Crystal	System	Functional	Remark	Si–O(leaving group) Wiberg bond index	Partial charge on the central Si from IAO population analysis [e]	Intrinsic atomic orbital (IAO) charge of the departing oxygen [e]
the second transition state in the aqueous cleavage of the Si-O bond of Si(CH=CH2)(OH)2-OSiH3 (a cluster model of a low-k film or a silane's monolayer) by acid hydrolysis with H3O⁺	3 further explicit waters, etchant at 1 mol/L, associative path; at this point: Si-O breaks and H transfer	ωB97M-V/SMD//B3LYP-D4	a structure keeps a stray imaginary mode	0.30	1.78	-0.85